DFT results

crystal  symmetry  system  functional  remark  result  measured
Si6H12N3OP  R3m, No. 160  -  DFT-PBEsol  doubtful: it includes the strain energy of another functional's geometry  E_f -0.32 eV/atom  -
Cu2SnTe3  Cmc2_1, No. 36  -1% biaxial strain in the (001) plane  DFT-r2SCAN  -  calculated VBM–CBM gap 0.00 eV  -
palmierite-type strontium orthovanadate  -  +3% biaxial strain in the (0001) plane  DFT-PBEsol  -  conduction-band effective mass 2.00 m0  -
SrAl2TiO6  R32  -  DFT-PBEsol  -  E_f -2.86 eV/atom  -
Mg3RuPd2InGa2  Amm2, No. 38  -  DFT-HSE06  -  DOS near E_F (about ±0.2 eV) 0.274 states/eV per atom  -
Ag2ZnSiSSe3  Cm, No. 8  on the lattice of Ag2CdSiSSe3  DFT (LDA)  doubtful: the gap is so narrow that the bands may be inverted  conduction-band effective mass 0.06 m0  -
TmTlTe2  R-3m, No. 166  -  DFT-PBEsol  not the ground state  DOS near E_F (about ±0.2 eV) 2.490 states/eV per atom; average Fermi velocity 0.772 10⁵ m/s; spin polarisation near the Fermi level -85.83 %; maximum spin magnetic moment on a single atom 1.472 Bohr magnetons  -
SrNiGe2  Cmcm  +2.4% biaxial strain in the (010) plane  DFT-PBEsol  -  atomic volume 19.8 Å^3/atom  -
FeCo  Pnma, No. 62  on the lattice of TiCo  DFT-r2SCAN  -  magnetic moment 2.42 μB per atom  unstrained FeCo (Pm-3m): saturation moment per atom 2.5 μB (0 K)
Hf3Mn2Ag  P4/mmm, No. 123  -  DFT-r2SCAN  -  atomic volume 17.0 Å^3/atom  -
Ru2RhNi2Co5  R-3m, No. 166  -  r2SCAN-L  -  DOS near E_F (about ±0.2 eV) 1.249 states/eV per atom; spin polarisation near the Fermi level -55.36 %; maximum spin magnetic moment on a single atom 2.041 Bohr magnetons  -
AgNaZn3O4  Cm, No. 8  -  DFT-r2SCAN  -  average nearest-neighbor distance at the 2-coordinate Ag site 2.369 Å  -
Ge7C  P-43m, No. 215  +1.6% biaxial strain in the (111) plane  DFT-r2SCAN  -  a-axis length 5.455 Å; density ρ 5.325 g/cc; mean distance to the closest neighbouring atom 2.244 Å; shortest bond length from Ge to its first coordination sphere 2.116 Å; first-shell Ge bond distance (max.) 2.455 Å; strain perpendicular to the (111) plane -0.624 %  -
CoPdPt  Imm2  -  MS0  -  magnetic moment 0.89 μB per atom  -
Hg4SSeTe2  I-4, No. 82  +1.6% biaxial strain in the (100) plane  DFT-r2SCAN  -  energy relative to the unstrained structure 1.744 meV per atom; average in-plane normal stress (+ tensile, − compressive) 0.566 GPa  -
SnSi4  I-4m2, No. 119  +1% biaxial strain in the (001) plane  GFN1-xTB (tight binding)  -  energy relative to the unstrained structure 1.555 meV per atom; average in-plane normal stress (+ tensile, − compressive) 1.048 GPa  -